Simulation summary

Formula & Method & r(Ta–Cl) of the reacting bond in the first reactant [Å] & Mayer bond order in reactant 1 of the Ta–Cl bond involved in the reaction & Hirshfeld atomic charge on tantalum in reactant 1 [e] \\
\hline
formation of Ta(CH$_{3}$)$_{3}$Cl and CH$_{3}$Cl from Ta(CH$_{3}$)$_{3}$Cl$_{2}$ and CH$_{3}$ via gas-phase abstraction & ωB97X-D3(BJ) & 2.33 & 1.11 & 0.68 \\